Computed values

According to ωB97M-V//ωB97X-D3(BJ), gas-phase TaCl₄⁺ production via e⁻ + TaCl₄(NSi₂H₆) → TaCl₄⁺ + NSi₂H₆ + 2e⁻ (remark: not checked against measurements) has a thermodynamic energy threshold E_thr at 0 K of 11.08 eV.
At the PBE0-D3(BJ)//ωB97X-D3(BJ) level, the gas-phase dissociative electron attachment e⁻ + PtHMe3 → PtHMe2 + CH3⁻ (remark: not checked against measurements) shows a thermodynamic energy threshold E_thr at 0 K of 1.84 eV.
According to PBE0-D3(BJ)//ωB97X-D3(BJ), the gas-phase dissociative ionization e⁻ + GeEtCl3 → GeEtCl2 + Cl⁺ + 2 e⁻ (remark: not checked against measurements) has a thermodynamic energy threshold E_thr at 0 K of 16.93 eV.
According to PBE0-D3(BJ)//ωB97X-D3(BJ), the gas-phase dissociative ionization e⁻ + AlMe2I → AlMe2 + I⁺ + 2 e⁻ (remark: not checked against measurements) has a thermodynamic energy threshold E_thr at 0 K of 14.07 eV.
According to ωB97M-V//ωB97X-D3(BJ), dissociative ionization of gaseous W(CO)₃ by electron impact to give W(CO)₂ + CO⁺ + 2 e⁻ (remark: not checked against measurements) has a thermodynamic energy threshold E_thr at 0 K of 16.81 eV.
At the PBE0-D3(BJ)//ωB97X-D3(BJ) level, the gas-phase dissociative ionization e⁻ + ZnEt(OH) → Zn(OH)⁺ + C2H5 + 2 e⁻ (remark: not checked against measurements) shows a thermodynamic energy threshold E_thr at 0 K of 11.57 eV.
At the ωB97M-V//ωB97X-D3(BJ) level, the gas-phase dissociative electron attachment e⁻ + IrF3(NH2) → IrF2(NH2) + F⁻ (remark: not checked against measurements) shows a thermodynamic energy threshold E_thr at 0 K of 0.24 eV.
According to B2GP-PLYP-D3(BJ)//ωB97X-D3(BJ), the gas-phase dissociative ionization e⁻ + TiPhCl3 → TiPhCl2⁺ (rearranged) + Cl + 2 e⁻ (remark: not checked against measurements) has a thermodynamic energy threshold E_thr at 0 K of 11.67 eV.
At the r2SCAN-D4//ωB97X-D3(BJ) level, the gas-phase ion-pair formation e⁻ + SiMe2(OEt)2 → SiMe(OEt)2⁺ + CH3⁻ + e⁻ (remark: not checked against measurements) shows a thermodynamic energy threshold E_thr at 0 K of 9.72 eV.
At the ωB97M-V//ωB97X-D3(BJ) level, the gas-phase ion-pair formation e⁻ + MoMeCl2 → MoMeCl⁺ + Cl⁻ + e⁻ (remark: not checked against measurements) shows a thermodynamic energy threshold E_thr at 0 K of 8.47 eV.
At the r2SCAN-D4//ωB97X-D3(BJ) level, the gas-phase dissociative ionization e⁻ + tBu-dad → (CH3)2CNCHCHNC(CH3)3⁺ (rearranged) + CH3 + 2 e⁻ (parent molecule: 1,4-di-tert-butyl-1,4-diazabutadiene) shows a thermodynamic energy threshold E_thr at 0 K of 8.01 eV.
According to r2SCAN-D4//ωB97X-D3(BJ), the gas-phase dissociative electron attachment e⁻ + SiHBrI2 → SiBrI2⁻ + H (remark: not checked against measurements) has a thermodynamic energy threshold E_thr at 0 K of 0.37 eV.
At the CCSD(T)//ωB97X-D3(BJ) level, the gas-phase dissociative ionization e⁻ + SnMe(NH2) → SnMe⁺ + NH2 + 2 e⁻ (remark: not checked against measurements) shows a thermodynamic energy threshold E_thr at 0 K of 10.04 eV.
According to PBE0-D3(BJ)//ωB97X-D3(BJ), the electron-induced loss of a singly charged sulfur cation from gas-phase OsS₃ leaving neutral OsS₂ and 2 free electrons (remark: not checked against measurements) has a thermodynamic energy threshold E_thr at 0 K of 15.24 eV.
According to PBE0-D3(BJ)//ωB97X-D3(BJ), the gas-phase dissociative electron attachment e⁻ + IrCp(CO)(SMe2) → Ir(CO)(SMe2) + Cp⁻ (remark: not checked against measurements) has a thermodynamic energy threshold E_thr at 0 K of 1.84 eV.
At the PBE0-D3(BJ)//ωB97X-D3(BJ) level, dissociative electron attachment to gas-phase MgH yielding H⁻ and Mg (remark: not checked against measurements) shows a thermodynamic energy threshold E_thr at 0 K of 0.73 eV.
At the ωB97M-V//ωB97X-D3(BJ) level, the gas-phase dissociative ionization e⁻ + PCl2(OEt) → PCl(OEt) + Cl⁺ + 2 e⁻ (remark: not checked against measurements) shows a thermodynamic energy threshold E_thr at 0 K of 16.62 eV.
According to PBE0-D3(BJ)//ωB97X-D3(BJ), the gas-phase electron-impact dissociative ionization e + OsO₂F₂ → OsOF₂⁺ + O + 2e (remark: not checked against measurements) has a thermodynamic energy threshold E_thr at 0 K of 14.44 eV.
At the ωB97M-V//ωB97X-D3(BJ) level, the electron-induced dipolar dissociation of gaseous AlH₂(OSiH₃) into H⁻ and AlH(OSiH₃)⁺ (remark: not checked against measurements) shows a thermodynamic energy threshold E_thr at 0 K of 9.75 eV.
According to r2SCAN-D4//ωB97X-D3(BJ), the gas-phase ion-pair formation e⁻ + Si(nPr)Cl3 → SiCl3⁻ + nPr⁺ (rearranged) + e⁻ (remark: not checked against measurements) has a thermodynamic energy threshold E_thr at 0 K of 8.09 eV.
According to B2GP-PLYP-D3(BJ)//ωB97X-D3(BJ), dissociative electron capture by gaseous VO₂Br to give VO₂ + Br⁻ (remark: not checked against measurements) has a thermodynamic energy threshold E_thr at 0 K of 1.01 eV.
At the r2SCAN-D4//ωB97X-D3(BJ) level, the gas-phase dissociative ionization e⁻ + Mo(EtCp)(CO)2(NO) → Mo(EtCp)(CO)(NO)⁺ + CO + 2 e⁻ (remark: not checked against measurements; the double hybrid and the other functionals disagree) shows a thermodynamic energy threshold E_thr at 0 K of 9.18 eV.
According to ωB97M-V//ωB97X-D3(BJ), the gas-phase dissociative electron attachment e⁻ + Rh(hfac)(CO)2 → Rh(CO)2 + hfac⁻ (hfac: hexafluoroacetylacetonato) (remark: not checked against measurements) has a thermodynamic energy threshold E_thr at 0 K of 0.38 eV.
At the B2GP-PLYP-D3(BJ)//ωB97X-D3(BJ) level, the gas-phase ion-pair formation e⁻ + ZnH(OiPr) → ZnH⁻ + OiPr⁺ (rearranged) + e⁻ (remark: not checked against measurements) shows a thermodynamic energy threshold E_thr at 0 K of 8.73 eV.